Calculated properties

formula & system & theory & remark & result \\
\hline
amorphous InGaZnO_x (In/Ga/Zn molar ratio 1/4/1) & O atom (bonded to 3 Ga and 1 Zn; to 2 Ga and 1 Zn without the defect; 2.92 Å from the defect) at an O vacancy (charge +2; the missing O was bonded to 3 Ga; nearest metals Ga at 2.4 Å, Ga at 2.8 Å, Ga at 2.9 Å, Ga at 3.2 Å and Ga at 3.3 Å) & DFT-r2SCAN & such values missed their lab check; a learned potential made the glass; includes a lasting rearrangement of the glass; the sign means little, as η is near 1 & NQCC C_Q for ¹⁷O -2.54 MHz; η (EFG) 0.95 \\
amorphous GaZnO_x (Ga/Zn = 1/2) & O atom (bonded to 1 Ga and 3 Zn; 3.06 Å from the defect) at an O vacancy (charge +2; the missing O was bonded to 1 Ga and 2 Zn; nearest metals Zn at 1.7 Å, Ga at 2.6 Å, Zn at 3.1 Å, Zn at 3.2 Å and Ga at 3.3 Å) & LAK on r²SCAN geometries & such values missed their lab check; a learned potential made the glass; the sign means little, as η is near 1 & NQCC C_Q for ¹⁷O -2.25 MHz \\
amorphous In-Ga-Zn oxide (In:Ga:Zn = 2:3:1) & O atom (bonded to 2 In, 1 Ga and 1 Zn; 2.67 Å from the defect) at interstitial H (charge -1; as a hydroxyl; nearest metals Ga at 2.1 Å, Ga at 2.3 Å, In at 2.4 Å, Zn at 2.7 Å and Zn at 3.2 Å) & DFT-r2SCAN & such values missed their lab check; a learned potential made the glass; the structure isn't a minimum in HSE06; metals trap two of the electrons, and in HSE06 such forms are almost never as stable as charge +1 & NQCC C_Q for ¹⁷O 3.43 MHz; η (EFG) 0.63 \\
amorphous GaZnO_x (Ga/Zn = 1/5) & O atom (bonded to 1 Ga and 3 Zn; to 1 Ga and 2 Zn without the defect; 2.84 Å from the defect) at interstitial H (charge -1; as a hydroxyl; nearest metals Zn at 2.3 Å, Zn at 2.4 Å, Zn at 2.6 Å, Ga at 2.6 Å and Zn at 2.6 Å) & DFT-r2SCAN & such values missed their lab check; a learned potential made the glass; metals trap two of the electrons, and in HSE06 such forms are almost never as stable as charge +1; includes a lasting rearrangement of the glass & NQCC C_Q for ¹⁷O 2.98 MHz; η (EFG) 0.46 \\
amorphous InGaZnO_x (In/Ga/Zn molar ratio 4/1/1) & O atom (bonded to 2 In and 2 Zn at 2.07 to 2.15 Å), defect-free, melt-quenched sample 7 & LAK on r²SCAN geometries & such values missed their lab check; a learned potential made the glass & NQCC C_Q for ¹⁷O -1.84 MHz \\
amorphous InGaZnO_x (In/Ga/Zn molar ratio 2/1/2) & O atom (bonded to 1 In, 1 Ga and 1 Zn; to 2 In and 1 Ga without the defect; 2.71 Å from the defect) at an O vacancy with one H 2.2 Å away (charge -1; as H on metal; the missing O was bonded to 3 In and 1 Ga; the metals nearest to the vacant site are Ga at 1.6 Å, In at 2.2 Å, In at 2.5 Å, In at 2.5 Å and Ga at 3.4 Å) & HSE06 on r²SCAN geometries & such values missed their lab check; a learned potential made the glass; it may ionize in a larger cell; metals trap two of the electrons, and in HSE06 such forms are almost never as stable as charge +1 & NQCC C_Q for ¹⁷O -4.29 MHz \\
amorphous GaZnO_x (Ga/Zn = 5/1) & O atom (bonded to 3 Ga; 3.59 Å from the defect) at an O vacancy holding two H (charge +2; as one H on metal and a hydroxyl; the missing O was bonded to 3 Ga; nearest metals Ga at 1.9 Å, Ga at 2.0 Å, Ga at 2.1 Å, Zn at 3.0 Å and Ga at 3.1 Å) & LAK on r²SCAN geometries & such values missed their lab check; a learned potential made the glass & NQCC C_Q for ¹⁷O 5.15 MHz \\
amorphous InGaZnO_x (In/Ga/Zn molar ratio 1/2/1) & O atom (bonded to 1 In, 2 Ga and 1 Zn; 3.22 Å from the defect) at interstitial H (charge -1; as H on metal; nearest metals Ga at 1.6 Å, Ga at 2.7 Å, Ga at 2.9 Å, Zn at 3.2 Å and Zn at 3.4 Å) & DFT-r2SCAN & such values missed their lab check; a learned potential made the glass; usually not the lowest form at this charge & NQCC C_Q for ¹⁷O 1.85 MHz; η (EFG) 0.83 \\
amorphous InGaO_x (In/Ga = 1/1) & O atom (bonded to 1 In and 2 Ga; 3.84 Å from the defect) at interstitial H (charge -1; as a hydroxyl; nearest metals Ga at 2.4 Å, In at 2.5 Å, In at 2.6 Å, Ga at 3.1 Å and In at 3.2 Å) & HSE06 on r²SCAN geometries & such values missed their lab check; a learned potential made the glass; metals trap two of the electrons, and in HSE06 such forms are almost never as stable as charge +1; includes a lasting rearrangement of the glass & NQCC C_Q for ¹⁷O 4.03 MHz \\
amorphous InGaZnO_x (In/Ga/Zn molar ratio 3/2/1) & O atom (bonded to 1 In and 1 Ga; to 2 In and 1 Ga without the defect; 2.73 Å from the defect) at an O vacancy holding one H (charge +1; as H on metal; the missing O was bonded to 2 In and 2 Ga; nearest metals Ga at 1.8 Å, Ga at 2.1 Å, In at 2.5 Å, In at 2.6 Å and In at 3.6 Å) & LAK on r²SCAN geometries & such values missed their lab check; a learned potential made the glass & NQCC C_Q for ¹⁷O 5.74 MHz \\
amorphous GaZnO_x (Ga/Zn = 1/1) & O atom (bonded to 2 Ga and 1 Zn; 2.04 Å from the defect) at an O vacancy (charge +2; the missing O was bonded to 2 Ga and 2 Zn; nearest metals Ga at 1.9 Å, Zn at 2.2 Å, Zn at 2.3 Å, Ga at 3.3 Å and Zn at 3.6 Å) & HSE06 on r²SCAN geometries & such values missed their lab check; a learned potential made the glass; includes a lasting rearrangement of the glass & NQCC C_Q for ¹⁷O 6.34 MHz \\
amorphous InGaO_x (In/Ga = 1/5) & O atom (bonded to 1 In and 2 Ga at 1.86 to 2.11 Å) (the higher in coupling of 2 such), defect-free, melt-quenched sample 4 & LAK on r²SCAN geometries & such values missed their lab check; a learned potential made the glass & NQCC C_Q for ¹⁷O 4.46 MHz \\
amorphous In-Zn oxide (In:Zn = 1:3) & O atom (bonded to 1 In and 3 Zn; 2.59 Å from the defect) at an O vacancy with one H 3.4 Å away (charge -1; as H on metal; the missing O was bonded to 3 In and 1 Zn; the metals nearest to the vacant site are In at 1.7 Å, Zn at 2.0 Å, Zn at 2.2 Å, Zn at 2.7 Å and Zn at 3.0 Å) & DFT-r2SCAN & such values missed their lab check; a learned potential made the glass; it may ionize in a larger cell; metals trap two of the electrons, and in HSE06 such forms are almost never as stable as charge +1 & NQCC C_Q for ¹⁷O 3.57 MHz; η (EFG) 0.34 \\
amorphous InGaO_x (In/Ga = 1/2) & O atom (neighbours Ga at 2.04 Å (which has 5 O), In at 2.14 Å (5 O), In at 2.26 Å (6 O), In at 2.26 Å (5 O); 2.24 Å from the defect) at an O vacancy (charge +2; the missing O was bonded to 3 In and 1 Ga; nearest metals In at 2.3 Å, In at 2.3 Å, Ga at 2.5 Å, In at 2.9 Å and Ga at 3.6 Å) & HSE06 on r²SCAN geometries & such values missed their lab check; a learned potential made the glass; includes a lasting rearrangement of the glass & NQCC C_Q for ¹⁷O 1.73 MHz; η (EFG) 0.55 \\
amorphous InGaZnO_x (In/Ga/Zn molar ratio 3/1/1) & O atom (bonded to 1 In and 3 Zn; 3.74 Å from the defect) at interstitial H (charge -1; as a hydroxyl; nearest metals In at 2.3 Å, Zn at 2.3 Å, Zn at 2.6 Å, In at 2.7 Å and In at 2.8 Å) & HSE06 on r²SCAN geometries & such values missed their lab check; a learned potential made the glass; it may ionize in a larger cell; metals trap two of the electrons, and in HSE06 such forms are almost never as stable as charge +1 & NQCC C_Q for ¹⁷O 1.66 MHz \\
amorphous GaZnO_x (Ga/Zn = 2/1) & O atom (bonded to 3 Ga; to 2 Ga and 1 Zn without the defect; 3.98 Å from the defect) at an O vacancy (charge 0; the missing O was bonded to 2 Ga and 1 Zn; nearest metals Ga at 1.4 Å, Ga at 1.6 Å, Zn at 2.4 Å, Ga at 3.1 Å and Ga at 3.3 Å) & HSE06 on r²SCAN geometries & such values missed their lab check; a learned potential made the glass & NQCC C_Q for ¹⁷O 4.29 MHz \\
amorphous InGaO_x (In/Ga = 2/1) & O atom (bonded to 3 In and 1 Ga; 3.20 Å from the defect) at an O vacancy with one H 4.4 Å away (charge +1; as H on metal; the missing O was bonded to 1 In and 2 Ga; the metals nearest to the vacant site are Ga at 2.1 Å, Ga at 2.5 Å, In at 2.7 Å, In at 3.1 Å and Ga at 3.2 Å) & DFT-r2SCAN & such values missed their lab check; a learned potential made the glass & NQCC C_Q for ¹⁷O -3.00 MHz; η (EFG) 0.51 \\
glassy Ga$_{2}$O$_{3}$ & O atom (bonded to 3 Ga; 3.21 Å from the defect) at interstitial H (charge +1; as a hydroxyl; nearest metals Ga at 2.5 Å, Ga at 2.5 Å, Ga at 2.7 Å, Ga at 2.9 Å and Ga at 3.1 Å) & DFT-r2SCAN & such values missed their lab check; a learned potential made the glass & NQCC C_Q for ¹⁷O 6.29 MHz; η (EFG) 0.30 \\
amorphous InZnO_x (In/Zn = 5/1) & O atom (bonded to 3 In; to 4 In without the defect; 3.52 Å from the defect) at an O vacancy (charge +2; the missing O was bonded to 3 In; nearest metals In at 1.9 Å, In at 2.1 Å, In at 3.0 Å, In at 3.6 Å and In at 3.7 Å) & HSE06 on r²SCAN geometries & such values missed their lab check; a learned potential made the glass; includes a lasting rearrangement of the glass & NQCC C_Q for ¹⁷O 4.89 MHz \\
amorphous In-Zn oxide (In:Zn = 1:1) & O atom (bonded to 2 In and 2 Zn at 1.90 to 2.19 Å), defect-free, quenched sample 5 & LAK on r²SCAN geometries & such values missed their lab check; a learned potential made the glass & NQCC C_Q for ¹⁷O 1.53 MHz \\
amorphous InZnO_x (In/Zn = 2/1) & O atom (bonded to 2 In and 1 Zn; to 2 In and 2 Zn without the defect; 3.13 Å from the defect) at interstitial H (charge -1; as a hydroxyl; nearest metals In at 2.4 Å, In at 2.7 Å, In at 2.7 Å, In at 3.3 Å and In at 3.4 Å) & DFT-r2SCAN & such values missed their lab check; a learned potential made the glass; it may ionize in a larger cell; metals trap two of the electrons, and in HSE06 such forms are almost never as stable as charge +1 & NQCC C_Q for ¹⁷O 2.80 MHz; η (EFG) 0.82 \\
amorphous In-Ga-Zn oxide (In:Ga:Zn = 10:1:1) & O atom (bonded to 2 In, 1 Ga and 1 Zn; 2.91 Å from the defect) at an O vacancy holding one H (charge -1; as H on metal; the missing O was bonded to 2 In and 1 Ga; nearest metals In at 1.6 Å, In at 2.1 Å, Ga at 2.4 Å, Zn at 3.6 Å and In at 3.9 Å) & DFT-r2SCAN & such values missed their lab check; a learned potential made the glass; it may ionize in a larger cell; metals trap two of the electrons, and in HSE06 such forms are almost never as stable as charge +1 & NQCC C_Q for ¹⁷O 1.86 MHz; η (EFG) 0.47 \\
amorphous InGaZnO4 (cooled at 3 K/ps) & O atom (bonded to 1 In, 1 Ga and 2 Zn; 3.72 Å from the defect) at interstitial H (charge -1; as H on metal; nearest metals Ga at 1.8 Å, In at 1.9 Å, Ga at 2.6 Å, In at 2.8 Å and Zn at 3.5 Å) & LAK on r²SCAN geometries & such values missed their lab check; a learned potential made the glass; usually not the lowest form at this charge; includes a lasting rearrangement of the glass & NQCC C_Q for ¹⁷O 2.52 MHz \\
glassy In$_{2}$O$_{3}$ & O atom (bonded to 4 In; 3.08 Å from the defect) at interstitial H (charge +1; as a hydroxyl; nearest metals In at 2.5 Å, In at 2.6 Å, In at 2.7 Å, In at 2.8 Å and In at 2.9 Å) & DFT-r2SCAN & such values missed their lab check; a learned potential made the glass & NQCC C_Q for ¹⁷O 1.51 MHz; η (EFG) 0.61 \\
amorphous InGaZnO_x (In/Ga/Zn molar ratio 1/1/2) & O atom (bonded to 1 In, 1 Ga and 2 Zn; 2.82 Å from the defect) at an O vacancy holding one H (charge +1; as H on metal; the missing O was bonded to 2 In and 2 Zn; nearest metals Zn at 1.7 Å, In at 2.2 Å, In at 2.5 Å, Zn at 2.7 Å and Ga at 3.2 Å) & DFT-r2SCAN & such values missed their lab check; a learned potential made the glass & NQCC C_Q for ¹⁷O -1.85 MHz; η (EFG) 0.83 \\
amorphous InGaZnO_x (In/Ga/Zn molar ratio 2/1/3) & O atom (bonded to 1 Ga and 3 Zn; 3.59 Å from the defect) at an O vacancy holding two H (charge +2; as one H on metal and a hydroxyl; the missing O was bonded to 3 In and 1 Zn; nearest metals In at 2.1 Å, In at 2.1 Å, Zn at 2.5 Å, In at 2.6 Å and Zn at 3.2 Å) & LAK on r²SCAN geometries & such values missed their lab check; a learned potential made the glass & NQCC C_Q for ¹⁷O -3.04 MHz \\
amorphous InGaO_x (In/Ga = 3/1) & O atom (bonded to 2 In and 1 Ga at 1.85 to 2.16 Å), defect-free, melt-quenched sample 6 & r²SCAN with semicore states & such values missed their lab check; a learned potential made the glass & NQCC C_Q for ¹⁷O 5.05 MHz \\